Ge3Si5 [Pmm2] by PBEsol => volume 21.1 Å³/atom
YCu$_{2}$Sn$_{2}$ [P4/nmm], -1% biaxial strain in the (001) plane by HSE06 => computed band gap 0.00 eV
Fr$_{4}$CuBr$_{3}$ [Cmmm] by SCAN0 => onset of strong absorption (10 per μm) 3.779 eV, reflectance at 589 nm 7.736 %, refractive index at 589 nm 1.771, extinction coefficient at 589 nm 0.000, refractive index at 193 nm 1.649, extinction coefficient at 193 nm 0.348
LuInSe$_{2}$ [R3m] by vdW-DF => hole mass (harmonic mean over directions) 0.231 m_e
Ag$_{2}$Li$_{2}$TiS$_{4}$ [I-42m], +2% uniaxial strain along [001], other dimensions held by HSE06 => onset of strong absorption (10 per μm) 3.385 eV, reflectance at 589 nm 16.76 %, refractive index at 589 nm 2.386, extinction coefficient at 589 nm 0.000, refractive index at 193 nm 1.365, extinction coefficient at 193 nm 0.844
ZrVSb [I4/mmm] by rSCAN => computed band gap 0.00 eV
HfTaO4 [P-421m] by mBEEF => formation energy -3.19 eV/atom
Nb2W5 [R-3m] by MACE-MPA-0 (machine-learned potential) => shear modulus (Hill average) 123.1 GPa, Young's modulus (Hill average) 327.7 GPa, elastic constant C11 481.2 GPa, elastic constant C12 235.7 GPa, elastic constant C13 256.3 GPa, elastic constant C33 455.0 GPa
oxammite (C$_{2}$H$_{10}$N$_{2}$O$_{5}$) by rVV10 => mean electron effective mass 1.77 m_e
KAgC$_{2}$N$_{2}$ [R-3m], -3% uniaxial strain along [1-100] by TASK (remark: doubtful) => mean electron effective mass 0.99 m_e
BaCa$_{2}$NP [P4/mmm], at 6 GPa by r²SCAN => computed band gap 0.00 eV
AgHgPS$_{2}$O$_{2}$ [C2] by PBEsol => lowest optical phonon at the zone centre (negative if imaginary) 30.82 cm⁻¹